First-principles data

| crystal | symmetry | system | functional | shortest interatomic distance from Sb in the bulk crystal (charge state 0) [Å] | q_Löwdin(Sb), bulk, defect charge 0 [e] | relaxation volume in the bulk, charge state 0 [Å³] |
|---|---|---|---|---|---|---|
| InP | F-43m | Sb on P's site at the P core of the 30° Shockley partial, Burgers vector 1/6⟨112⟩, line along ⟨110⟩, glide plane (111), core structure: glide set, with its core atoms paired along the line, one defect per 16.7 Å of line | DFT-r2SCAN | 2.75 | -0.02 | 16.2 |